Within optB88-vdW//rev-vdW-DF2, the conversion of adsorbed MoCl5 and adsorbed silicon into adsorbed MoCl4 and adsorbed SiCl on Mo(111) (remark: this method puts whole depositions too far uphill) is found to have a surface reaction energy ΔE, each adsorbate in its own cell of 0.54 eV. Within r²SCAN, interstitial O in amorphous InGaZnO4 of low density (5.24 g/cm³) (at a site where it rests at charge 0 as a peroxide ion, with O bonded to In at 2.14 Å, In at 2.15 Å, and O bonded to Zn at 2.04 Å, In at 2.28 Å) (remark: a learned potential made the glass; not checked against measurements, and a related check on crystals missed; one site in one model; includes a lasting rearrangement of the glass) is found to have an ε(-2/0) − Ev of 0.33 eV. the reaction Rh(Cp)* + H* → Rh* + CpH* on Rh(111) was studied in RPBE//rev-vdW-DF2 (remark: the path may rise further; a lower path, on which other bonds change too, may exist; only an estimate, as no saddle converged), where its barrier height from the separately adsorbed reactants equals 1.91 eV. A Sn substitutional on Zn (SnZn) in zincite (ZnO) (charge +1, spin 1/2, about C3v symmetry, nucleus: Zn with 4 O at 1.94 to 2.05 Å, 3.29 Å from the atom with the most spin, mean of 3 alike) was studied in HSE06 (remark: probably depends on the cell's size; the isotropic part lacks core polarization), where its ⁶⁷Zn A-tensor principal value closest to zero equals 15.7 MHz, its principal component of A(⁶⁷Zn) with the second-largest absolute value equals 15.8 MHz and its ⁶⁷Zn principal hyperfine coupling constant (largest in magnitude) equals 16.6 MHz.